Computed values

Q: What does r2SCAN+rVV10 give for the reaction Al(CH3)3(g) → Al(CH3)2* + CH3* (dissociative adsorption; Al(CH3)2 goes to the C atom and CH3 to the Si atom) at an atom of a step's edge and a top atom bonded to it (bare C and bare Si) on bilayer-stepped 4H-SiC(0001), otherwise H-saturated (2.62 nm² cell)?
A: The Al–C distance for the bond formed in the reaction, in the product is 2.02 Å and the C–Si distance for the bond formed in the reaction, in the product is 1.88 Å.